Simulation summary

Within r²SCAN, ordered Zr₀.₅Ti₁.₅Ge(100) surface in No. 107 (5.6 Å film) is found to have a density of states N(E) averaged over approximately E_F ± 0.2 eV of 1.358 states/eV per atom.

Within MS2, NiAl₆ in No. 2 is found to have a density of states N(E) averaged over approximately E_F ± 0.4 eV of 0.366 states/eV per atom.

Within r²SCAN, InGa₂As₂Sb(100) surface in No. 119 (4.2 Å film) is found to have a surface energy of 0.5 J/m2.

Within MACE-MPA-0 (machine-learned potential), LaYP₂(11-20) surface in No. 166 (10.2 Å film) is found to have a surface energy of 1.3 J/m2.

The neutral point defect Sbᵢ in Ga₃As₂Sb in No. 146 (24-atom cell) was studied in optB88-vdW, where its theoretical highest occupied to lowest unoccupied eigenvalue gap equals 0.000 eV.

Within r²SCAN, BaRhCu₂(11-20) surface in No. 160 (8.6 Å film) is found to have a surface energy of 1.0 J/m2.

The point defect O_B (site 1 of 3) in yttrium tetraboride in No. 127 (1 in 32) was studied in HSE, where its ΔE_sub equals 1.5 eV.

Within DFT-LDA, a thin film exposing the (100) face of HfAu₄Ga (about 7 Å thick ({110} on the underlying tetragonal axes), with Ag for the outermost Au) is found to have a work function of 4.7 eV.

zinc-blende gallium arsenide in No. 216 was studied in GGA-PBEsol, where its theoretical width of the largest electronic gap close to E_F equals 0.422 eV and its theoretical highest occupied to lowest unoccupied eigenvalue gap equals 0.422 eV. As measured, it has a band gap of 1.4 eV (zincblende).

Within r²SCAN, the neutral point defect Liᵢ in aluminum sulfide in No. 148 (70-atom cell, Al-rich) is found to have an E_f of -0.2 eV.

Within GGA-PBEsol, Ta₄Mn(110) surface in No. 87 (5.1 Å film) is found to have a surface energy of 3.0 J/m2.

Within PET-MAD-S 1.6 (machine-learned potential), K2TeI3Br in Fmm2 is found to have a bulk modulus B of 10 GPa.